Simulation summary

Task: estimate the Stillinger-Weber (force field) result for HgZnCdSSe2 (P1).
Answer: atomic volume 25.1 Å³/atom

Q: What does DFT (PBEsol) give for Ca3Pd4Bi2 (C2/m)?
A: The atomic volume is 23.0 Å³/atom.

Q: What does GFN1-xTB (tight binding) give for SiGe7 (Amm2)?
A: The atomic volume is 25.2 Å³/atom.

Task: estimate the r2SCAN meta-GGA result for Hf3Zr2TiGe3 (Amm2).
Answer: atomic volume 19.1 Å³/atom

Task: estimate the r2SCAN+D3(BJ) result for WMoSTeSe2 (Cm).
Answer: atomic volume 21.4 Å³/atom

Task: estimate the DFT-LDA result for Cd3ZnS3Se (Pmm2).
Answer: atomic volume 23.0 Å³/atom

Q: What does EAM (force field) give for CoAg2Ni6Cu6 (Fmm2)?
A: The atomic volume is 12.3 Å³/atom.

Task: estimate the DFT-LDA result for NaAgGa2Se4 (I-4).
Answer: atomic volume 24.7 Å³/atom

Task: estimate the HSE06 hybrid DFT result for InPd4Sb3 (Imm2).
Answer: atomic volume 20.2 Å³/atom

Task: estimate the r2SCAN meta-GGA result for Mg2HgZnS4 (P3m1).
Answer: atomic volume 22.7 Å³/atom

Q: What does PET-OMat-S (machine-learned potential) give for Mn3B2 (P4/mbm)?
A: The atomic volume is 8.9 Å³/atom.

Q: What does PET-MAD-S 1.6 (machine-learned potential) give for Al3GaSbAs3 (R3m)?
A: The atomic volume is 24.5 Å³/atom.